{"compound": "the reaction SiH2I2* → SiH2I* + I* on Si-terminated CoSi2(111) precovered with 1.8 PF3 per nm²", "system": "1.12 nm² cell", "method": "rev-vdW-DF2", "Si–I distance in the transition state, breaking bond [Å]": 2.67, "magnitude of the imaginary frequency at the transition state in the rigid-slab approximation [cm⁻¹]": 97, "net Bader charge on the adsorbate in the activated complex [e]": -0.04, "change in forward activation energy on including zero-point energy [eV]": -0.04}
{"compound": "amorphous In-Ga-Zn oxide (In:Ga:Zn = 1:1:2)", "system": "Ga atom (neighbours O at 1.79, 1.85, 1.86 and 1.90 Å; nearest metal In at 2.99 Å; 2.53 Å from the defect) at interstitial H (charge +1; as a hydroxyl; nearest metals Ga at 2.5 Å, In at 2.7 Å, Zn at 2.7 Å, Zn at 2.7 Å and Zn at 2.9 Å)", "method": "HSE06 ΔSCF on r²SCAN geometries", "remark": "not checked against measurements; a learned potential made the glass; without the cell's charged background, about 0.2 eV higher per unit of positive charge", "gallium 2p core-level binding energy minus its mean value in the film without defects [eV]": 0.44}
{"compound": "hexagonal La2O3", "space_group": "P-3m1", "system": "Co on La's site, net spin 4 μB at charge 0 and 3 μB at charge -1", "method": "DFT (r2SCAN)", "remark": "the host also self-traps holes; from an extrapolated curve; such barriers missed their lab check, and real ones can be far lower", "ΔEb for hole capture, q = -1 (classical, from potential energy curves along the configuration coordinate) [eV]": 0.13}
{"compound": "Cl atom on the Al-terminated θ-CuAl2(001) surface precovered with 5.5 Cu/nm²", "system": "1.46 nm² of surface per periodic cell", "method": "rev-vdW-DF2", "remark": "the layer has a lower arrangement that the search missed", "minimum adsorbate–surface Cl–Al distance [Å]": 2.15}
{"compound": "deprotonation of aqueous [Ce(C4H5O6)(H2O)6]³⁺ to give [Ce(C4H4O6)(H2O)6]²⁺ and H⁺", "system": "ligand, in any protonation state: L-tartrate", "method": "LC-ωPBE-D3(BJ)/SMD//B3LYP-D4 with no outer waters and a literature proton hydration energy", "remark": "the same calculation in ωB97M-V/SMD missed its lab check; the method's mean absolute error on like measurements is 4.1 log units", "acid dissociation exponent at 25 °C": -2.9}
{"compound": "α-phase Ga2O3 (space group R-3c) with 3.12% of the Ga atoms replaced by Sn (1.3×10²¹ cm⁻³)", "system": "periodic neutral impurities, r2SCAN lattice of the undoped host, spin-orbit coupling neglected", "method": "LAK on r²SCAN geometries", "remark": "the same calculation in HSE06 missed its lab check", "c-axis optical effective mass of the undoped host at the same electron density in the rigid-band approximation [m_0]": 0.455, "optical effective mass for E ⊥ c (pure host, rigid bands, equal electron count) [m_0]": 0.430}
{"compound": "adsorbate-free Mo(110)", "system": "band of the Si-C stretch of CH3 bonded to Si (one mode per cell) at the reacting site after the step SiHMe3 → SiMe3* + H*, cell covering 1.1 square nanometres", "method": "DFT-PBEsol", "remark": "such values missed their lab check in r2SCAN+rVV10; the product may have lower forms", "harm. freq. [cm⁻¹]": 651}
{"compound": "Al–As bond cleavage in Al(OH)2(H2O)-AsH2 (a cluster model of AlAs) by OH⁻ in aqueous solution", "system": "extra explicit H2O: 3, etchant: 1 mol/L, reaction type: hydrolysis", "method": "PBE0-D3(BJ)/SMD//B3LYP-D4", "remark": "this method missed its lab check; includes the metal's uptake of water; the metal may hold too few waters", "ΔG(separated reactants → reactant complex) at 25 °C [kJ/mol]": -64.1, "ΔG_rel of the first saddle point vs. separated reactants, Al-As bond breaking, 25 °C [kJ/mol]": -39.7, "ΔG(INT) vs. separated reactants, bond cleaved and no new non-water ligand on the metal, 25 °C [kJ/mol]": -57.2, "relative Gibbs energy of the post-reaction complex (25 °C, separated reactants as zero) [kJ/mol]": -119.7}